1. CuZn2AlTe4 in I-42m: r²SCAN+rVV10 and r²SCAN peak electromechanical coupling k² of the shear thickness mode 0.0 %, thin-film piezo coefficient e31f (max.) 0.04 C m⁻², energy harvesting figure of merit in the optimum orientation 0 GPa